PBE0@PBE gives hexagonal sodium peroxide (NaO) (space group P-62m, no. 189) (-2.4% biaxial strain in the (11-20) plane) a calculated smallest direct gap of 5.160 eV. DFT-PBEsol predicts that hexagonal titanium aluminum carbide 312 (Ti3AlC2) (space group P63/mmc, no. 194) (-1% biaxial strain in the (0001) plane) has a volume per atom of 12.2 Å^3/atom. DFT-PBEsol predicts that monoclinic As2GeOSi (space group Cc, no. 9) (-3.6% biaxial strain in the (100) plane) has a calculated smallest direct gap of 0.763 eV. GW (G₀W₀@PBEsol) predicts that Mg2TiGeO6 (space group R3) (on the lattice of Mg2SnGeO6) has a calculated band gap E_g of 5.06 eV. DFT-PBE predicts that orthorhombic TiMo intermetallic (space group Cmmm, no. 65) has a ΔE_f of -0.07 eV/atom. DFT-PBEsol predicts that monoclinic ordered Mg0.375Zn0.625O (space group Cm, no. 8) (-2.25% biaxial strain in the (100) plane, other dimensions held) has a calculated smallest direct gap of 1.522 eV. DFT-r2SCAN gives orthorhombic ClCsO3 (space group Pnma, no. 62) (+3.6% biaxial strain in the (001) plane) an a-axis length of 14.54 Å, a b lattice parameter of 6.231 Å, a unit-cell edge length c of 5.011 Å, a D_calc of 3.164 g/cm³, an average nearest-neighbor distance of 1.820 Å and a shortest bond length from Cs to its first coordination sphere of 3.145 Å. Experiment gives unstrained ClCsO3 (hexagonal, R3m) a density of 3.57 g/cm³ (298 K). DFT-r2SCAN predicts that Pb2GeSiO8 (space group Cmm2) has a lowest optical-branch frequency at the BZ center (negative for an imaginary mode) of 85.08 cm^-1. DFT-PBEsol gives C15 HfNi2 (space group Fd-3m, no. 227) a density of states N(E) averaged over approximately E_F ± 0.2 eV of 0.647 states/eV per atom. PBE+U gives K2LiSb (space group Cmcm) a compression modulus of 14 GPa. DFT-HSE06 gives HfWTi2O8 (space group Cmmm) a largest atomic spin magnetic moment of 0.599 μB. DFT-PBEsol predicts that Sr2CaOsO6 (space group Fm-3m) has a net magnetization of 0.16 μB/atom.